gas-phase reaction SnCl3(OSiH3) → SnCl2(OSiH3) + Cl
functional: a collision-limit estimate on PBE0-D3(BJ)
remark: not checked against measurements
log10 k∞ (s⁻¹), upper bound, 200 °C: -20.9
log10 k∞ (s⁻¹), upper bound, 300 °C: -14.3
log10 k∞ (s⁻¹), upper bound, 400 °C: -9.6

the gas-phase reaction BMe2(SiH3) → BMe(SiH3) + Me
functional: a collision-limit estimate on ωB97M(2)//PBE0-D3(BJ)
remark: not checked against measurements
log10 k∞ (s⁻¹), upper bound, 200 °C: -28.7
log10 k∞ (s⁻¹), upper bound, 300 °C: -20.5
log10 k∞ (s⁻¹), upper bound, 400 °C: -14.8

gas-phase reaction AlMeCl2(CO) → AlMeCl2 + CO
functional: a collision-limit estimate on ωB97M(2)//PBE0-D3(BJ)
remark: not checked against measurements; at the collision or kT/h limit
log10 k∞ (s⁻¹), upper bound, 300 °C: 13.1

gas-phase reaction Al(NEtMe)3 → Al(NEtMe)2 + NEtMe
functional: a collision-limit estimate on PBE0-D3(BJ)
remark: not checked against measurements
log10 k∞ (s⁻¹), upper bound, 200 °C: -19.4
log10 k∞ (s⁻¹), upper bound, 300 °C: -12.5
log10 k∞ (s⁻¹), upper bound, 400 °C: -7.6